DFT results

| compound | symmetry | case | theory | remark | result |
|---|---|---|---|---|---|
| Rh1 Zr1 | Cmcm | - | AM05 | - | density of states within about 0.2 eV of the Fermi energy 0.738 states/eV per atom; ⟨vF⟩ 3.881 10⁵ m/s |
| Al5 Cu3 | P6̄m2 | at the lattice parameters of Ag₃Al₅ | DFT-HSE06 | - | density of states within about 0.2 eV of the Fermi energy 0.292 states/eV per atom |
| Ba2 Br2 Hg1 O2 | C2/m | - | HSE06+BSE | - | binding energy of the first direct exciton 1.288 eV; energy of the lowest optically active exciton 4.530 eV; real part of the complex refractive index at 589 nm with excitonic effects 2.087 |
| In1 S1 Tl1 | Cmcm | - | DFT-HSE06 | - | calculated bandgap 0.00 eV |
| rhombohedral germanium monotelluride | - | -1% [11̄00] uniaxial strain | DFT (LDA) | - | ΔE vs. the undeformed cell 0.670 meV per atom; uniaxial stress (+ tensile, − compressive) -0.827 GPa |
| Ti3NbMoSi3 | P4mm | on the lattice of Ti3NbMoAl3 | DFT-r2SCAN | - | density of states within about 0.2 eV of the Fermi energy 0.432 states/eV per atom; spin polarisation of the electronic states near the Fermi level -0.03 %; largest local magnetic moment (spin contribution) 0.699 μ_B |
| Ga1 Pd1 Y2 | Amm2 | - | SCAN | - | density of states within about 0.2 eV of the Fermi energy 0.774 states/eV per atom; ⟨vF⟩ 3.053 10⁵ m/s |
| In1 Nb1 O3 | R3m | - | DFT-HSE06 | - | calculated density 6.183 g/cm3; mean distance to the closest neighbouring atom 2.014 Å; lattice parameter along the a axis 5.772 Å; lattice parameter c 7.140 Å; mean distance between the indium site and the 12 closest atoms 2.909 Å |
| C6 Nb1 Si5 | P3m1 | - | AM05 | - | average volume per atom 11.0 Å³ per atom |
| Li2Ga2SeS3 | C2 | - | DFT-PBEsol | - | average volume per atom 20.5 Å³ per atom |
| Al1 Cu2 Ti1 | P4mm | - | DFT-PBEsol | - | ρ × λ (directional average) 10.43 10⁻¹⁶ Ω m²; product of resistivity and electron mean free path in the ab plane 10.78 10⁻¹⁶ Ω m²; ρ0 × λ (∥ c) 9.801 10⁻¹⁶ Ω m²; VRH Poisson's ratio 0.349; aggregate compressional wave velocity VP 5.678 km s⁻¹; polycrystalline shear wave velocity 2.733 km s⁻¹ |
| Al1 Au1 S1 Se1 | I2₁2₁2₁ | - | DFT-r2SCAN | - | average volume per atom 22.4 Å³ per atom |
| Fe5 V3 | R32 | - | DFT-r2SCAN | doubtful | calculated bandgap 0.00 eV |
| SnGe5Si2 | R3m | - | DFT-PBEsol | - | softest optical mode frequency at q = 0 (negative if unstable) 47.08 cm^-1 |
| Al1 Mo2 Rh1 | Pmmm | - | DFT-r2SCAN | without LO-TO splitting | top zone-centre optical mode 348 cm^-1 |
| Br4 Cl2 Hf1 Rb2 | C2/m | - | mTASK | doubtful | effective mass of electrons 2.10 m_0 |
| barium zincate | R3̄m | - | r2SCAN+D4 | doubtful: it includes the strain energy of another functional's geometry | formation enthalpy -2.15 eV atom⁻¹ |
| Cl4 In1 Na2 Tl1 | P2/m | - | mTASK | - | effective mass of electrons 0.72 m_0 |
| Ba2 Cl6 Cs1 Na1 | R3 | - | SCAN | doubtful | hole effective mass (harmonic mean over directions) 5.053 m_0 |
| Ac3 Br1 O4 | P4/mmm | - | AM05 | - | calculated bandgap 2.42 eV |
| Fe3CoNi2Zn2N2 | Fmmm | - | DFT-PBEsol | - | bulk modulus B 186 GPa |
| Br1 Cs2 F5 K1 Mo1 | I4mm | (001) in-plane biaxial strain of -1.5% | DFT-PBEsol | - | largest local magnetic moment (spin contribution) 1.871 μ_B; ΔE vs. the undeformed cell 1.196 meV per atom; mean in-plane stress (negative in compression) -0.483 GPa |
| Ag1 Ba1 Hf1 Na1 Se4 | I4̄ | - | SevenNet-0 (machine-learned potential) | - | average volume per atom 29.8 Å³ per atom |
| Bi2 Cu1 Ni1 | P3̄m1 | - | GAM | - | density of states within about 0.2 eV of the Fermi energy 0.421 states/eV per atom; ⟨vF⟩ 6.726 10⁵ m/s |